half-monolayer (2×1) phase of O in triply coordinated sites on Mo(110), S atom (bonded to H and C, and to Mo of the surface; donating an H bond to O) of intact adsorbed MeSH, adsorbed at an areal density of 0.89/nm² by r2SCAN ΔSCF on r2SCAN+rVV10 geometries (remark: its lab check passed, but had no case like this; at best metastable, as a reacted form is lower) -> binding energy Eb of the sulfur 2p3/2 level with respect to the Fermi energy after calibration to one experimental line 163.80 eV
uncovered (111) face of copper, S atom (bonded to H and C, and to Cu of the surface) of intact adsorbed MeSH, adsorbed at an areal density of 1.14/nm² by r2SCAN ΔSCF on r2SCAN+rVV10 geometries (remark: its lab check passed, but had no case like this) -> binding energy Eb of the sulfur 2p3/2 level with respect to the Fermi energy after calibration to one experimental line 163.78 eV
Ir(111) surface with a 1/4 ML (2×2) oxygen overlayer in fcc hollow sites, S atom (in F2S; bonded to 2 F, and to O and Ir of the surface) of reacted SF4 (split into F2OS (with O from the slab, on Ir) and 2 × F (on Ir)), adsorbed at an areal density of 0.98/nm² by PBEsol ΔSCF on r2SCAN+rVV10 geometries (remark: its lab check passed, but had no case like this; other products may be lower) -> binding energy Eb of the sulfur 2p3/2 level with respect to the Fermi energy after calibration to one experimental line 167.23 eV
SH/H-terminated Ge(100)-(2×1) (one of each per dimer, all SH on the same side of the dimer row), surface S atom (bonded to H and Ge; 0.1 Å below the surface's top heavy atom; one of 4 alike) by r2SCAN ΔSCF on r2SCAN+rVV10 geometries (remark: its lab check passed, but had no case like this) -> S 2p3/2 binding energy (referenced to the vacuum level, calibrated to one measured line) 167.14 eV
zinc-blende ZnS(110), with one H2S for each top Zn, a third of them split into SH and H, surface S atom (bonded to H and 3 Zn; 2.2 Å below the surface's top heavy atom; one of 2 alike) by r2SCAN ΔSCF on r2SCAN+rVV10 geometries (remark: its lab check passed, but had no case like this; the surface is metastable, as it has a lower form) -> S 2p3/2 binding energy (referenced to the vacuum level, calibrated to one measured line) 167.68 eV, S 2p3/2 BE shift from the substrate signal 1.31 eV, S 2p3/2 CLS in the initial-state approximation, relative to the substrate peak 0.82 eV, S 2p3/2 core-level shift from the substrate line (final-state part only) 0.49 eV
gaseous dimethyl sulfide (Me2S), S atom (bonded to 2 C), free molecule by HSE06 ΔSCF on r2SCAN+rVV10 geometries -> S 2p3/2 binding energy (referenced to the vacuum level, calibrated to one measured line) 168.95 eV, S 2p3/2 binding energy shift relative to S bonded to 2 H in gas-phase H2S -1.25 eV
CoSi2(111) without adsorbates, its outer trilayer consisting of one Co plane between two Si planes, S atom (bonded to O and 2 Cl, and to Co of the surface) of intact adsorbed SOCl2, adsorbed at an areal density of 0.91/nm² by PBEsol ΔSCF on r2SCAN+rVV10 geometries (remark: its lab check passed, but had no case like this; at best metastable, as a reacted form is lower) -> binding energy Eb of the sulfur 2p3/2 level with respect to the Fermi energy after calibration to one experimental line 165.42 eV
dried amorphous SiO2, with strained, exposed Si and 1.4 free OH per nm², S atom (bonded to H and C, and to Si of the surface) of intact adsorbed PhSH, coverage 0.69 per nm² by r2SCAN ΔSCF on r2SCAN+rVV10 geometries (remark: its lab check passed, but had no case like this; one small patch, and a learned potential made the glass; the surface is metastable, as it has a lower form) -> S 2p3/2 XPS binding energy referred to the vacuum level of the surface before adsorption and calibrated to a single measured peak 170.87 eV
hydroxylated m-ZrO2(-111) slab with 4.5 bridge-bonded OH per nm² of surface, S atom (bonded to H and C, and to Zr of the surface; donating an H bond to O) of intact adsorbed EtSH, adsorbed at an areal density of 0.75/nm² by r2SCAN ΔSCF on r2SCAN+rVV10 geometries (remark: its lab check passed, but had no case like this; at best metastable, as a reacted form is lower) -> S 2p3/2 XPS binding energy referred to the vacuum level of the surface before adsorption and calibrated to a single measured peak 168.15 eV
uncovered (111) face of rhodium, S atom (in C4H9S; bonded to C, and to 3 Rh of the surface) of reacted BuSH (split into C4H9S (on Rh) and H (on Rh)), adsorbed at an areal density of 1.01/nm² by PBEsol ΔSCF on r2SCAN+rVV10 geometries (remark: its lab check passed, but had no case like this; other products may be lower) -> binding energy Eb of the sulfur 2p3/2 level with respect to the Fermi energy after calibration to one experimental line 162.96 eV
bare (-111) surface of monoclinic HfO2, S atom (bonded to H and C, and to Hf of the surface; donating an H bond to O) of intact adsorbed EtSH, adsorbed at an areal density of 0.76/nm² by r2SCAN ΔSCF on r2SCAN+rVV10 geometries (remark: its lab check passed, but had no case like this; at best metastable, as a reacted form is lower) -> S 2p3/2 XPS binding energy referred to the vacuum level of the surface before adsorption and calibrated to a single measured peak 168.39 eV
uncovered (0001) face of ruthenium, S atom (in C6H13S; bonded to C, and to 3 Ru of the surface) of reacted HexSH (split into C6H13S (on Ru) and H (on Ru)), adsorbed at an areal density of 0.99/nm² by r2SCAN ΔSCF on r2SCAN+rVV10 geometries (remark: its lab check passed, but had no case like this; other products may be lower) -> binding energy Eb of the sulfur 2p3/2 level with respect to the Fermi energy after calibration to one experimental line 162.74 eV
bare NiSi(010), in the setting Pnma, whose b is the shortest axis, S atom (bonded to H and C, and to Ni of the surface) of intact adsorbed EtSH, coverage 0.89 per nm² by PBEsol ΔSCF on r2SCAN+rVV10 geometries (remark: its lab check passed, but had no case like this; the thin slab distorts; the surface is metastable, as it has a lower form; at best metastable, as a reacted form is lower) -> binding energy Eb of the sulfur 2p3/2 level with respect to the Fermi energy after calibration to one experimental line 163.71 eV
Al2O3 (amorphous, 7.2 surface OH per nm²), S atom (in F2S; bonded to 2 F, and to O of the surface) of reacted SF4 (split into F2OS (with O from the slab, with no bond to the surface), HF (with H from the slab, with no bond to the surface) and F (on Al)), adsorbed at an areal density of 0.90/nm² by r2SCAN ΔSCF on r2SCAN+rVV10 geometries (remark: its lab check passed, but had no case like this; one small patch, and a learned potential made the glass; the surface is metastable, as it has a lower form; other products may be lower; less sure, as electrons probably drifted into a level that the hole pulls down) -> S 2p3/2 XPS binding energy referred to the vacuum level of the surface before adsorption and calibrated to a single measured peak 174.11 eV
SiO2 on Si(001), added S atom (bonded to 1 H at 1.34 Å and 1 Si at 2.12 Å with an angle of 100°; 0.7 Å into the amorphous SiO2 from the interface) at a Si dangling bond (backed by three Si, a model of the Pb1 centre) with added SH (charge 0; 0.4 Å into the amorphous SiO2 from the interface) in a stack by HSE06 ΔSCF (remark: atoms' shifts narrowly missed their lab check; one small model of the interface) -> B.E. of the S 2p3/2 photoelectron line w.r.t. Ev of Si, after calibration to one measured line 161.74 eV
clean TiN(100), S atom (bonded to H and C, and to Ti of the surface) of intact adsorbed EtSH, adsorbed at an areal density of 0.86/nm² by PBEsol ΔSCF on r2SCAN+rVV10 geometries (remark: its lab check passed, but had no case like this) -> binding energy Eb of the sulfur 2p3/2 level with respect to the Fermi energy after calibration to one experimental line 164.27 eV
clean β-Si3N4(0001) surface, S atom (bonded to H and C, and to Si of the surface) of intact adsorbed EtSH, adsorbed at an areal density of 0.67/nm² by r2SCAN ΔSCF on r2SCAN+rVV10 geometries (remark: its lab check passed, but had no case like this; the surface is metastable, as it has a lower form; at best metastable, as a reacted form is lower) -> S 2p3/2 XPS binding energy referred to the vacuum level of the surface before adsorption and calibrated to a single measured peak 170.29 eV
pristine am-InGaZnO4 surface, S atom (bonded to 2 H, and to Ga of the surface; donating an H bond to O) of intact adsorbed H2S, adsorbed at an areal density of 0.86/nm² by HSE06 ΔSCF on r2SCAN+rVV10 geometries (remark: its lab check passed, but had no case like this; one small patch, and a learned potential made the glass; at best metastable, as a reacted form is lower) -> S 2p3/2 XPS binding energy referred to the vacuum level of the surface before adsorption and calibrated to a single measured peak 169.69 eV
bare MgO(100), S atom (in SH; bonded to H, and to Mg of the surface; accepting an H bond from O) of reacted H2S (split into SH (on Mg) and H (on O)), coverage 0.71 per nm² by HSE06 ΔSCF on r2SCAN+rVV10 geometries (remark: its lab check passed, but had no case like this; other products may be lower) -> S 2p3/2 XPS binding energy referred to the vacuum level of the surface before adsorption and calibrated to a single measured peak 165.53 eV
AlN(10-10), with one NH2 on each top Al and one H on each top N, S atom (in SH, which has no bond to the surface; bonded to H; accepting 5 H bonds from N) of reacted H2S (split into SH (with no bond to the surface) and H (on N)), coverage 1.08 per nm² by PBEsol ΔSCF on r2SCAN+rVV10 geometries (remark: its lab check passed, but had no case like this; other products may be lower) -> S 2p3/2 XPS binding energy referred to the vacuum level of the surface before adsorption and calibrated to a single measured peak 164.91 eV
bare GaN(10-10), S atom (in C2H5S; bonded to C, and to Ga of the surface) of reacted EtSH (split into C2H5S (on Ga) and H (on N)), coverage 1.01 per nm² by PBEsol ΔSCF on r2SCAN+rVV10 geometries (remark: its lab check passed, but had no case like this; other products may be lower) -> S 2p3/2 XPS binding energy referred to the vacuum level of the surface before adsorption and calibrated to a single measured peak 166.64 eV
uncovered (110) face of tungsten, S atom (in FS; bonded to F, and to 3 W of the surface) of reacted SF6 (split into FS (on W) and 5 × F (on W)), adsorbed at an areal density of 0.88/nm² by PBEsol ΔSCF on r2SCAN+rVV10 geometries (remark: its lab check passed, but had no case like this; other products may be lower) -> binding energy Eb of the sulfur 2p3/2 level with respect to the Fermi energy after calibration to one experimental line 162.82 eV
uncovered (0001) face of cobalt, S atom (bonded to H and C, and to 2 Co of the surface) of intact adsorbed MeSH, adsorbed at an areal density of 1.19/nm² by PBEsol ΔSCF on r2SCAN+rVV10 geometries (remark: its lab check passed, but had no case like this; at best metastable, as a reacted form is lower) -> binding energy Eb of the sulfur 2p3/2 level with respect to the Fermi energy after calibration to one experimental line 163.91 eV
H-terminated Si(100)-(2×1) (one H per dimer atom), S atom (in COS; bonded to C, and to Si of the surface) of reacted COS (inserted into a surface Si-Si bond), adsorbed at an areal density of 0.85/nm² by r2SCAN ΔSCF on r2SCAN+rVV10 geometries (remark: its lab check passed, but had no case like this; other products may be lower) -> S 2p3/2 XPS binding energy referred to the vacuum level of the surface before adsorption and calibrated to a single measured peak 166.78 eV